Calculated properties

| compound | symmetry | theory | log moment slope with log volume | hydrostatic bulk modulus [GPa] |
|---|---|---|---|---|
| Ba2FePtO6 | R-3m | r2SCAN+U | 0.18 | 127 |